Simulation summary

hydrogen interstitial (H_i) in the vicinity of the monolayer MoS2/a-SiO2 interface, d = 7.7 Å from interface 2 into a-SiO2, bonding: 1 O (q = +1), 1 Si (q = -1) | HISS (remark: one site in one model; a metastable level in HSE06; the same calculation in HSE06 missed its lab check) | ε(0/-1) − E_VBM (monolayer MoS2): 1.57 eV
interstitial O near the interface of amorphous Al2O3 on monolayer MoS2, 5.5 Å into the amorphous Al2O3 from interface 1, bonded to 2 Al + 1 O at charge +1, bonded to 3 Al at charge -2 | r2SCAN+rVV10 (remark: one site in one model; one charge is only metastable; the glass itself may hold the carrier; the same calculation in HSE06 missed its lab check) | ε(+1/0) − E_VBM (monolayer MoS2): -0.18 eV
V_S–N complex near the a-HfO2/1L-MoS2 interface, 1L-MoS2 side of interface 1, defect-interface separation 1.5 Å | r2SCAN+rVV10 (remark: one site in one model; the same calculation in HSE06 missed its lab check) | ε(+1/0) − E_VBM (monolayer MoS2): 0.21 eV | ε(0/-1) − E_VBM (monolayer MoS2): 0.68 eV